Calculations on Si at the Σ5 (001) twist grain boundary in bcc Mo (substituting for Mo, 2.01 solute atoms per nm²) with r2SCAN + Landauer transport (remark: this method missed its lab check on pure metals' clean boundaries; may not be converged) yield an added area-specific resistance vs. the undoped boundary of -0.030 fΩ m², a resistance–area product (RA) of 1.09 fΩ m², a mean electron reflectance of 57.3 % and a Landauer conductance per unit cross-sectional area of 0.5266 ×10¹⁵ S/m².

Calculations on Σ11 (113)[1-10] symmetric tilt grain boundary of CaF2-structured CoSi2 with substitutional S on Si sites (2.13 solute atoms per nm²) with PBEsol + Landauer transport (remark: the same calculation in r2SCAN missed its lab check on pure metals' clean boundaries; may not be converged) yield an added area-specific resistance vs. the undoped boundary of 0.67 fΩ m², a resistance–area product (RA) of 2.55 fΩ m², a mean electron reflectance of 67.3 % and a Landauer conductance per unit cross-sectional area of 0.2644 ×10¹⁵ S/m².

Calculations on Mg guest atoms at the symmetric (10-11)[1-210] tilt boundary of hcp Ru (substituting for Ru, 1.52 solute atoms per nm²) with LAK + Landauer transport (remark: the same calculation in r2SCAN missed its lab check on pure metals' clean boundaries; may not be converged) yield an added area-specific resistance vs. the undoped boundary of 0.202 fΩ m², a resistance–area product (RA) of 0.490 fΩ m², a mean electron reflectance of 44.4 % and a Landauer conductance per unit cross-sectional area of 0.9060 ×10¹⁵ S/m².

Calculations on Si at the Σ3(111)[1-10] symmetric tilt CTB of fcc Cu (substituting for Cu, 3.01 solute atoms per nm²) with PBEsol + Landauer transport (remark: the same calculation in r2SCAN missed its lab check on pure metals' clean boundaries; the solute hardly binds there; the solute's site lies off the boundary plane; may not be converged) yield an added area-specific resistance vs. the undoped boundary of 0.0978 fΩ m², a resistance–area product (RA) of 0.124 fΩ m², a mean electron reflectance of 12.2 % and a Landauer conductance per unit cross-sectional area of 0.9786 ×10¹⁵ S/m².

Calculations on C at the Σ9 (221)[1-10] symmetric tilt grain boundary in fcc Ir (interstitial, 4.51 solute atoms per nm²) with PBEsol + spin-orbit coupling + Landauer transport (remark: the same calculation in r2SCAN missed its lab check on pure metals' clean boundaries; may not be converged) yield an added area-specific resistance vs. the undoped boundary of 0.106 fΩ m², a resistance–area product (RA) of 0.778 fΩ m², a mean electron reflectance of 59.3 % and a Landauer conductance per unit cross-sectional area of 0.7625 ×10¹⁵ S/m².

Calculations on the (101) symmetric tilt grain boundary about the [010] axis in θ-CuAl2, with P replacing Cu (4.34 solute atoms per nm²) with LAK + Landauer transport (remark: the same calculation in r2SCAN missed its lab check on pure metals' clean boundaries; a lower structure of the clean boundary exists; the solute hardly binds there; the solute's site lies off the boundary plane; the solute changed the boundary's structure; may not be converged) yield an added area-specific resistance vs. the undoped boundary of 0.408 fΩ m², a resistance–area product (RA) of 1.08 fΩ m², a mean electron reflectance of 50.9 % and a Landauer conductance per unit cross-sectional area of 0.4697 ×10¹⁵ S/m².

Calculations on the C54 TiSi2 (131) twin boundary with Ti substituting for Si (2.74 solute atoms per nm², with a the shortest axis and c the longest) with PBEsol + Landauer transport (remark: the same calculation in r2SCAN missed its lab check on pure metals' clean boundaries; may not be converged) yield an added area-specific resistance vs. the undoped boundary of 0.84 fΩ m², a resistance–area product (RA) of 2.76 fΩ m², a mean electron reflectance of 63.2 % and a Landauer conductance per unit cross-sectional area of 0.2290 ×10¹⁵ S/m².

Calculations on interstitially dissolved O at the Σ3 (112)[1-10] symmetric tilt grain boundary in CsCl-type RuAl (2.29 solute atoms per nm²) with r2SCAN + Landauer transport (remark: this method missed its lab check on pure metals' clean boundaries) yield an added area-specific resistance vs. the undoped boundary of 0.302 fΩ m², a resistance–area product (RA) of 0.957 fΩ m², a mean electron reflectance of 56.7 % and a Landauer conductance per unit cross-sectional area of 0.5924 ×10¹⁵ S/m².

With r2SCAN + Landauer transport, we obtain for Cl substituting for Al at the Σ3 (111)[1-10] symmetric tilt grain boundary in CsCl-type NiAl (3.52 solute atoms per nm²) (remark: this method missed its lab check on pure metals' clean boundaries; the solute changed the boundary's structure; may not be converged) an added area-specific resistance vs. the undoped boundary of 0.517 fΩ m², a resistance–area product (RA) of 1.22 fΩ m², a mean electron reflectance of 56.8 % and a Landauer conductance per unit cross-sectional area of 0.4669 ×10¹⁵ S/m².

Calculations on substitutional S on the Si site at the (112)[1-10] symmetric tilt grain boundary of C11b MoSi2 (1.22 solute atoms per nm²) with PBEsol + Landauer transport (remark: the same calculation in r2SCAN missed its lab check on pure metals' clean boundaries; the functionals differ widely on the added resistance; may not be converged; sensitive to the cell, as the crystal has few channels) yield an added area-specific resistance vs. the undoped boundary of -0.1 fΩ m², a resistance–area product (RA) of 13.6 fΩ m², a mean electron reflectance of 66.3 % and a Landauer conductance per unit cross-sectional area of 0.04862 ×10¹⁵ S/m².

With LAK + Landauer transport, we obtain for C at the asymmetric 52.2° grain boundary (3 -4 0)/(2 -11 10) (Σ75) in fcc Rh (lowest arrangement found, 5.54 solute atoms per nm²) (remark: the same calculation in r2SCAN missed its lab check on pure metals' clean boundaries; the solute changed the boundary's structure; a lower structure may exist) an added area-specific resistance vs. the undoped boundary of 0.103 fΩ m², a resistance–area product (RA) of 0.506 fΩ m², an electron reflection coefficient R (mean), (3 -4 0) side incidence of 54.4 %, an electron reflection coefficient R (mean), (2 -11 10) side incidence of 54.0 % and a Landauer conductance per unit cross-sectional area of 1.072 ×10¹⁵ S/m².

Calculations on Si substituting for Al at the Σ5 (210)[001] symmetric tilt grain boundary in L12 Al3Sc (0.89 solute atoms per nm²) with LAK + Landauer transport (remark: the same calculation in r2SCAN missed its lab check on pure metals' clean boundaries; may not be converged) yield an added area-specific resistance vs. the undoped boundary of 0.080 fΩ m², a resistance–area product (RA) of 1.64 fΩ m², a mean electron reflectance of 48.5 % and a Landauer conductance per unit cross-sectional area of 0.2960 ×10¹⁵ S/m².

With r2SCAN + Landauer transport, we obtain for Si at the Σ3 (112) symmetric tilt boundary with a [1-10] tilt axis in fcc aluminum (substituting for Al, 2.56 solute atoms per nm²) (remark: this method missed its lab check on pure metals' clean boundaries; the solute changed the boundary's structure; may not be converged) an added area-specific resistance vs. the undoped boundary of -0.016 fΩ m², a resistance–area product (RA) of 0.323 fΩ m², a mean electron reflectance of 31.4 % and a Landauer conductance per unit cross-sectional area of 0.9711 ×10¹⁵ S/m².